Simulation summary

At the HSE06 level, the complex formed by H in an interstitial position and a N-for-O substitution (H_i–N_O) in argutite (germania) (remark: N_O–H_i(+6) can rearrange into a lower defect; N_O–H_i(+6) may not be converged; the host may rearrange around N_O–H_i(+6); N_O(+5) can rearrange into a lower defect; N_O(+5) may not be converged; the host may rearrange around N_O(+5)) shows a binding energy (positive = bound) for Fermi energy at the valence band edge of -1.11 eV.
At the PBE0 level, La on Hf's site next to Sr on Hf's site in HfZrO4 [Pc] (an ordered alloy) (remark: the host may rearrange around La_Hf–Sr_Hf(+1); the host may rearrange around Sr_Hf(+1)) shows a binding energy (positive = bound) for (La_Hf–Sr_Hf)^{+} formed from La_Hf^{0} + Sr_Hf^{+} of 0.18 eV.